DFT results

r²SCAN run on Pb2HfSnO6 (space group Fm-3m), at 4.5 GPa finished: direction-averaged hole mass m_h (harmonic mean) = 0.550 m_e
GLLB-SC run on monoclinic Mg2Zn2SeTe3 (space group Pm) finished: direction-averaged hole mass m_h (harmonic mean) = 0.358 m_e
GGA-PBEsol run on tetragonal Ca2ScNbO6 (space group P4/mmm), on the lattice of Sr2ScNbO6 (remark: doubtful) finished: direction-averaged hole mass m_h (harmonic mean) = 1.357 m_e
r²SCAN+rVV10 run on monoclinic ordered MoSe1.75Te0.25 (space group Pm), +3% biaxial strain in the (001) plane finished: direction-averaged hole mass m_h (harmonic mean) = 0.756 m_e
r²SCAN run on NaLaSn2O6 (space group Imm2) (remark: doubtful) finished: direction-averaged hole mass m_h (harmonic mean) = 1.810 m_e
PBE+D3(BJ) run on orthorhombic Cd7S3Se2Te2 (space group Imm2) finished: direction-averaged hole mass m_h (harmonic mean) = 0.180 m_e
GGA-PBEsol run on monoclinic MgCdZnO3 (space group Cm), +0.5% biaxial strain in the (001) plane (remark: doubtful) finished: direction-averaged hole mass m_h (harmonic mean) = 0.598 m_e
LDA run on monoclinic ordered GeS0.5Se0.5 (space group P2_1/m), +4.5% shear strain between [100] and [010] finished: direction-averaged hole mass m_h (harmonic mean) = 0.436 m_e, ΔE vs. the undeformed cell = 6.923 meV per atom, shearing stress = 2.410 GPa
GGA-PBEsol run on hexagonal Ga2AlN3 (space group P6_3mc) finished: direction-averaged hole mass m_h (harmonic mean) = 0.569 m_e
GGA-PBEsol run on tetragonal Ba2ZrSnO6 (space group P4/mmm) (remark: doubtful) finished: direction-averaged hole mass m_h (harmonic mean) = 1.095 m_e
GGA-PBEsol run on rhombohedral Y2ScInN4 (space group R3m) finished: direction-averaged hole mass m_h (harmonic mean) = 0.425 m_e, shear modulus (VRH average) = 107.8 GPa, isotropic Young's modulus in the Voigt–Reuss–Hill (VRH) scheme = 269.7 GPa, elastic tensor component C11 = 343.8 GPa, elastic tensor component C12 = 108.3 GPa
PBE+D3(BJ) run on orthorhombic ordered MoSe1.5Te0.5 (space group Pmn2_1) finished: direction-averaged hole mass m_h (harmonic mean) = 1.035 m_e
r²SCAN run on m-hafnia, -0.75% biaxial strain in the (001) plane (remark: doubtful) finished: direction-averaged hole mass m_h (harmonic mean) = 2.664 m_e, ΔE vs. the undeformed cell = 1.920 meV per atom
vdW-DF-cx run on monoclinic LaYTa2O8 (space group P2), +4.5% shear strain between [010] and [100] finished: direction-averaged hole mass m_h (harmonic mean) = 2.422 m_e
GGA-PBE run on orthorhombic Li4TiO4 (lithium orthotitanate) (space group Cmcm), -1% uniaxial strain along [001] (remark: doubtful) finished: direction-averaged hole mass m_h (harmonic mean) = 2.358 m_e
revPBE+D3(BJ) run on RbLi6BiO6 (space group R-3m) finished: direction-averaged hole mass m_h (harmonic mean) = 1.741 m_e
GGA-PBE run on monoclinic ordered In0.5Ga0.5N (space group Cm) finished: direction-averaged hole mass m_h (harmonic mean) = 0.193 m_e
LAK run on LaBiAl2O6 (space group P4/mmm), on the lattice of LaYAl2O6 (remark: doubtful) finished: direction-averaged hole mass m_h (harmonic mean) = 1.230 m_e
GGA-PBE run on tetragonal Pb2ZrHfO6 (space group I4mm) finished: direction-averaged hole mass m_h (harmonic mean) = 0.610 m_e
PBE+D3 run on trigonal Al4TeSeS2 (space group P3m1) finished: direction-averaged hole mass m_h (harmonic mean) = 0.307 m_e
LDA run on rhombohedral ordered Sr0.5Ca0.5O (space group R-3m), -2.4% uniaxial strain along [0001] (remark: doubtful: the differences between the cells may be largely numerical noise or rounding) finished: direction-averaged hole mass m_h (harmonic mean) = 0.812 m_e
PBE+D3(BJ) run on ZnCdSeTe (space group Pmm2), -1% uniaxial strain along [010] finished: direction-averaged hole mass m_h (harmonic mean) = 0.177 m_e
r²SCAN+D4 run on trigonal S (sulfur) (space group P3_221), +1.5% biaxial strain in the (0001) plane finished: direction-averaged hole mass m_h (harmonic mean) = 1.525 m_e, ΔE vs. the undeformed cell = 0.574 meV per atom, avg. in-plane stress (+ = tension) = 0.328 GPa
WC run on MgSiO3 (space group R3c), -2.4% biaxial strain in the (0001) plane finished: direction-averaged hole mass m_h (harmonic mean) = 1.659 m_e